Calculated properties

Task: estimate the PW6B95-D3(BJ)//ωB97X-D3(BJ) result for gaseous Rh(CH3CH2O)F5 (remark: spin-contaminated; a ground state's spin is unsure; a species has a lower, rearranged form).
Answer: energy of the quartet relative to the doublet -2.2 kJ/mol